Simulation summary

BaSrAuAs in F4̄3m / PBEsol / formation energy from the elements: -0.94 eV/atom
BaYAgS₃ in Cmcm / PET-OMAD-S (machine-learned potential) (remark: without LO-TO splitting) / ω_max(Γ): 285 cm^-1
LiGaSiSe4 in I-4 / PET-OMAD-S (machine-learned potential) / formation energy from the elements: -0.68 eV/atom
GaAl3Sb4 in Pmm2 / r²SCAN / formation energy from the elements: -0.26 eV/atom